Calculated properties

With hybrid DFT (HSE06), we obtain for AuCuAgY$_{3}$Te$_{6}$ in P3 a calculated least direct gap of 1.84 eV, a density of 6.37 g/cm³ and an energy above competing phases of 39 meV/atom.
With DFT (r2SCAN), we obtain for the Na$_{12}$Sr$_{2}$CaC$_{9}$N$_{18}$(01-12) surface in P-3m1 a surface energy of 0.68 J/m2.
With DFT (r2SCAN), we obtain for Hg$_{2}$Ge$_{2}$AsP$_{3}$ in C2 a free path beyond which half of the heat is carried at 300 K by the Boltzmann equation in r2SCAN of 48.3 nm and a share of the heat-carrying phonons' scattering that is by four-phonon collisions at 300 K by the Boltzmann equation in r2SCAN of 21.4 %.
Calculations on In$_{2}$SbTe in R-3m with r²SCAN+rVV10 yield a width of the hyperbolic range of photon energy of 0.00 eV, a chroma C* of 6, a lightness L* of 84, a redness a* of -6, a yellowness b* of 1 and a least plasma energy over polarisations of 5.44 eV.
Calculations on Cs$_{3}$AsTe$_{3}$ in P2$_{1}$3 with DFT (r2SCAN) yield a density of 3.95 g/cm³, an energy above competing phases of 14 meV/atom and a cohesive energy of 2.60 eV/atom.
With DFT (r2SCAN), we obtain for WIn$_{6}$O$_{12}$ in R-3 (temperature: 300) a lattice thermal conductivity in its best direction at 300 K by the Boltzmann equation in r2SCAN of 4.01 W/(m K), a mean lattice thermal conductivity with one isotope of each element at 300 K by the Boltzmann equation in r2SCAN of 3.40 W/(m K), a share of the heat-carrying phonons' scattering that is by four-phonon collisions at 300 K by the Boltzmann equation in r2SCAN of 7.0 %, a free path beyond which half of the heat is carried at 300 K by the Boltzmann equation in r2SCAN of 39.7 nm, a lattice thermal conductivity along a at 300 K by the Boltzmann equation in r2SCAN of 3.10 W/(m K) and a lattice thermal conductivity along b at 300 K by the Boltzmann equation in r2SCAN of 3.10 W/(m K).
With DFT (r2SCAN), we obtain for Al2CO in I-42d a formation energy of -1.41 eV/atom.
With DFT (r2SCAN), we obtain for Al$_{3}$IrHf$_{2}$ in P6$_{3}$/mmc a formation energy of -0.79 eV/atom.
With DFT (r2SCAN), we obtain for BeOsSi in I4mm a volume of 11.3 Å³/atom.
Calculations on the (01-12) face of chromium diboride (CrB$_{2}$) in R-3m with DFT (r2SCAN) yield a work function of 4.23 eV. In experiments on CrB2 (P6/mmm), the work function is 3.36 eV (thermionic constant term, thermionic emission).
With DFT (r2SCAN), we obtain for Th$_{6}$AsS$_{4}$ in C2/m a contrast of the reflectance between polarisations at 633 nm of 5 points, a mean ε2 of the transitions between bands from 800 to 2500 nm of 48.3, a mean absorption of a small sphere in water from 700 to 1350 nm of 4.5 μm² per μm³ and a mean absorption of a small sphere in water from 400 to 700 nm of 37.6 μm² per μm³.
Calculations on the Al$_{2}$SiSe(103) surface in I-42d with DFT (r2SCAN) yield a surface energy of 0.89 J/m2.
Calculations on Bi$_{3}$Sn$_{4}$ in I-43d with r²SCAN+rVV10 yield a volume of 30.0 Å³/atom.
Calculations on chromia (Cr$_{2}$O$_{3}$) in C2/m with r²SCAN+U yield a formation energy of -2.27 eV/atom. In the lab, Cr2O3 (R-3c) shows a formation enthalpy of -1140 kJ/mol, or -2.363 eV/atom.
With DFT (r2SCAN), we obtain for zinc-blende magnesium sulfide a lattice thermal conductivity along a at 300 K by the Boltzmann equation in r2SCAN of 43.36 W/(m K), a lattice thermal conductivity along b at 300 K by the Boltzmann equation in r2SCAN of 43.36 W/(m K), a lattice thermal conductivity along c at 300 K by the Boltzmann equation in r2SCAN of 43.36 W/(m K), a free path beyond which half of the heat is carried at 300 K by the Boltzmann equation in r2SCAN of 66.2 nm, a mean lattice thermal conductivity with one isotope of each element at 300 K by the Boltzmann equation in r2SCAN of 46.05 W/(m K) and a share of the heat-carrying phonons' scattering that is by four-phonon collisions at 300 K by the Boltzmann equation in r2SCAN of 11.7 %.
With hybrid DFT (HSE06), we obtain for ZnHg$_{3}$S$_{4}$ in Pmn2$_{1}$ a calculated band gap of 1.07 eV.
With DFT (r2SCAN), we obtain for Sr2AlNbO6 in Fm-3m a magnetic moment of 0.00 μB/atom.
Calculations on zirconium disilicide (ZrSi$_{2}$) in P4$_{2}$/nmc with DFT (r2SCAN) yield a formation energy of -0.66 eV/atom. Experiment gives ZrSi2 (Cmcm) a formation enthalpy of -159 kJ/mol (298 K).
With r²SCAN with independent particles and HSE06's gap, at long wavelengths, we obtain for GaIn$_{2}$AsS$_{3}$ in P3m1 a long-wave birefringence by independent particles of 0.101 and a long-wave refractive index by independent particles of 2.74.
With DFT (r2SCAN), we obtain for bcc calcium a phonon-limited resistivity at 300 K along the best direction in r2SCAN, with any correction for spin-orbit coupling of 9.06 μΩ cm and a product of density and phonon-limited resistivity at 300 K of 13.9 μΩ cm g/cm³.
With r²SCAN, Reuss's bound at 300 K, we obtain for Ag9Zn2Si2 in I-43m a Reuss bulk modulus at 300 K by r2SCAN of 88.0 GPa.
With r²SCAN+U, we obtain for NiPtO2 in I4122 a volume of 11.9 Å³/atom.
With DFT (r2SCAN), we obtain for the (10-12) surface of ZrN in P63/mmc a surface energy of 2.07 J/m2.
Calculations on BiThSb in I4/mmm with DFT-PBEsol yield a formation energy of -0.68 eV/atom.
With DFT (r2SCAN), we obtain for B4P4Zn in R-3m, #166 a magnetic moment of 0.00 μB/atom.
With hybrid DFT (HSE06), we obtain for CuSbTeS in P3m1 a calculated least direct gap of 1.37 eV, a calculated band gap with spin-orbit coupling of 0.96 eV, a density of 5.80 g/cm³ and an energy above competing phases of 66 meV/atom.
Calculations on W$_{3}$Sn$_{2}$Ti$_{3}$CdO$_{18}$ in P-1 with DFT (r2SCAN) yield a magnetic moment of 0.00 μB/atom.
With r²SCAN+U, we obtain for nickel tantalate (NiTa$_{2}$O$_{6}$) in P321 a formation energy of -2.77 eV/atom.
Calculations on Ta$_{7}$Ca$_{6}$N$_{14}$ in P-1 with DFT (r2SCAN) yield a bulk modulus of 195 GPa.
With hybrid DFT (HSE06), we obtain for CdMgI$_{4}$ in P-3m1 a calculated least direct gap of 3.68 eV.
With DFT (r2SCAN), we obtain for Nb3W in Pmma a bulk modulus of 205 GPa.
With r²SCAN+U, we obtain for ZnCoO2 in Pmc21 a density of 5.45 g/cm³.